First-principles data

Q: What does r²SCAN+rVV10 give for AlCr$_{2}$InSe$_{6}$ in Cm, No. 8?
A: The mean distance from Al to its 4 nearest neighbours is 2.406 Å and the mean distance from In to its 4 nearest neighbours is 2.561 Å.

Task: estimate the PET-MAD-S 1.6 (machine-learned potential) result for Mg3Hf2TaN6 in C2/m.
Answer: volume 11 Å³ per atom

Q: What does BEEF-vdW give for the Ni$_\text{Tl}$ defect (site 1 of 2) in Cl$_{6}$RbScTl$_{2}$ in R3, No. 146 (substitution level 1/6)?
A: The net spin moment of the cell is 1 μB and the largest spin moment on one atom is 0.926 μB.

Q: What does r2SCAN meta-GGA give for Cd$_{4}$MgS$_{3}$Te$_{2}$ in Cm, No. 8?
A: The mean electron effective mass is 0.15 electron masses.

Task: estimate the r²SCAN+rVV10 result for Pb$_{4}$S$_{5}$Sn(100) surface in I4/m, No. 87 (t$_{film}$ = 13.9 Å).
Answer: ionization potential 4.3 eV

Q: What does r2SCAN meta-GGA give for the Ge$_\text{Cu}$ defect in CuPt$_{7}$ in Fm$\bar{3}$m, No. 225 (substitution level 1/4)?
A: The lattice constant a is 7.822 Å, the mean distance from the doped site to its 12 nearest neighbours is 2.778 Å and the change in volume per atom is 0.621 %.

Q: What does HSE06 hybrid DFT give for BaCu$_{2}$O$_{14}$Si$_{4}$Sr$_{3}$ in Cm, No. 8?
A: The volume is 14 Å³ per atom.

Task: estimate the DFT (PBEsol) result for the N$_\text{O}$ defect (site 1 of 3) in Al$_{2}$O$_{4}$Sr in Ama2, No. 40 (3.12% N-doped).
Answer: calculated gap between filled and empty levels 0.488 eV